| compound | case | method | remark | initial-state Ga 1s binding energy relative to the average for gallium in the defect-free film [eV] | initial-state gallium 1s core-electron binding energy minus that of the same atom without the defect [eV] |
|---|---|---|---|---|---|
| amorphous InGaZnO4 of low density (5.53 g/cm³) | Ga atom (bonded to 4 O; 3.58 Å from the defect) at an O vacancy holding one H (charge +1; as H on metal; the missing O was bonded to 1 Ga and 3 Zn; nearest metals Ga at 1.9 Å, Zn at 2.1 Å, Zn at 2.7 Å, Zn at 3.3 Å and Zn at 3.4 Å) | r²SCAN | not checked against measurements; a learned potential made the glass; without the cell's charged background, about 0.2 eV higher per unit of positive charge; with the core hole its sign may differ | 0.08 | 0.09 |